First-principles data

Calculations on the tetragonal FePt3 (100) surface in I4/mmm (7.7 Å thick) with r2SCAN yield a magnetization M of 1.09 μB per atom.
Calculations on monoclinic Co3NiS6Se2 in C2/m with PET-OMat-S (machine-learned potential) (remark: doubtful: it includes the strain energy of another functional's geometry) yield an enthalpy of formation of -0.29 eV per atom.
Calculations on a 2D sheet of trigonal F2O6P2Zr in P-3m1 (number of layers: 1) with rVV10 yield a valence band maximum below the vacuum level of 8.08 eV.
With r²SCAN+D3(BJ), we obtain for a neutral O interstitial in HfTi3C2N2 in R-3m (32-atom cell, from the pure elements) an energy of formation of 2.08 eV.
Calculations on the hexagonal GeHf4N2P (11-20) surface in P-6m2 (8.2 Å thick) with r2SCAN yield an average nearest-neighbor distance of 2.290 Å, a slab thickness between the outermost nuclei of 7.228 Å and a min. internuclear distance of 2.118 Å.
Calculations on a Sn-on-Ga substitution (Sn_Ga) in hexagonal C2GaNb4P in P-6m2 (on 1 of 4 sublattice sites) with rev-vdW-DF2 yield a DOS near EF (about ±0.4 eV) of 0.402 states/eV per atom.
Calculations on neutral In on the Bi site (In_Bi) (site 1 of 2) in hexagonal BiInNi2 in P-6m2 (36-atom simulation cell) with HISS yield a DOS near EF (about ±0.4 eV) of 0.354 states/eV per atom.
Calculations on a Se-on-P substitution (Se_P) (site 2 of 2) in triclinic H3O6P2Rb in P-1 (on 1 of 4 sublattice sites) with PBEsol+D3(BJ) (remark: doubtful) yield a calculated largest spacing between adjacent energy levels near the Fermi level of 2.044 eV.
With r²SCAN+D3(BJ), we obtain for a neutral vacancy on the Ga sublattice (V_Ga) (site 1 of 3) in trigonal Al3As2Ga3P4 in P3m1 (48-atom supercell, elemental reference states) (remark: doubtful: it includes the strain energy of another functional's geometry) an energy of formation of 4.75 eV.
Calculations on the monoclinic AsSbSnZn (010) surface in Cc (8.6 Å thick) with PBEsol yield a γ_surf of 0.56 J/m2.
Calculations on the orthorhombic B2TiW (010) surface in Pmc21 (9.0 Å thick) with rev-vdW-DF2 (remark: doubtful: it includes the strain energy of another functional's geometry) yield a γ_surf of 4.33 J/m2.
Calculations on a neutral vacancy on the In sublattice (V_In) in rhombohedral InNi3S2Sn in R-3m (28-atom supercell, elemental reference states) with optB88-vdW (remark: doubtful: it includes the strain energy of another functional's geometry) yield an energy of formation of 1.30 eV.
Experimentally, Fe (δ, Im-3m) has a mean surface energy of 1.91 J/m² (at melting point, in argon, zero creep). With r2SCAN, we obtain for a (0001) slab of rhombohedral Fe (iron) in R-3m (7.7 Å thick) (remark: doubtful) a γ_surf of -0.62 J/m2.
With r2SCAN, we obtain for a neutral vacancy on the Pd sublattice (V_Pd) in cubic Hf2MoPd in Fm-3m (32-atom simulation cell) a DOS near EF (about ±0.4 eV) of 0.565 states/eV per atom.
Calculations on the tetragonal InTi8 (001) surface in I4/mmm (3.9 Å thick) with r2SCAN yield a γ_surf of 1.68 J/m2.
Calculations on the tetragonal Fe3Pt (100) surface in I4/mmm (9.1 Å thick) with r2SCAN yield a γ_surf of 2.30 J/m2.
With PBEsol+SOC, we obtain for a neutral In vacancy (3-fold site) in InAlO3 in R3 (40-atom cell) a net μ_spin per cell of 2.999 μ_B, a largest local spin magnetic moment μ_spin of 0.521 μ_B and a magnitude of the largest atomic orbital magnetic moment of 0.005 μ_B.
With r2SCAN, we obtain for the (10-10) surface of Mn6Ge2P in P-62m (21.9 Å film) a DOS near EF (about ±0.2 eV) of 0.312 states/eV per atom, a spin polarization around the Fermi energy of -23.28 % and a largest local spin magnetic moment μ_spin of 3.747 μ_B.
With PET-OMat-S (machine-learned potential), we obtain for triclinic Al2K2S3Se in P1 an enthalpy of formation of -1.26 eV per atom.
With HSEsol, we obtain for the tetragonal NbPd3Zr4 (110) surface in P4/mmm (9.6 Å thick) an E_vac − EF of 4.02 eV.
With LDA, we obtain for a Bi-on-Te substitution (Bi_Te) (next to 4 Zn) in monoclinic Mg2Se3Te3Zn4 in Cm (on 1 of 9 sublattice sites) (remark: doubtful: it includes the strain energy of another functional's geometry) a ΔE_sub of 1.81 eV.
Calculations on a neutral vacancy on the Pt sublattice (V_Pt) in tetragonal C2PtU2 in I4/mmm (25-atom supercell, elemental reference states) with PBEsol yield an energy of formation of 2.66 eV.
Calculations on a Rh-on-Ru substitution (Rh_Ru) in FeSi-type ruthenium monosilicide (on 1 of 16 sublattice sites) with PBEsol (remark: doubtful) yield a net μ_spin per cell of 0.158 μ_B and a largest local spin magnetic moment μ_spin of 0.024 μ_B.
Calculations on orthorhombic SSe2Sn2Te in Imm2 with N12 yield a DOS near EF (about ±0.4 eV) of 0.211 states/eV per atom.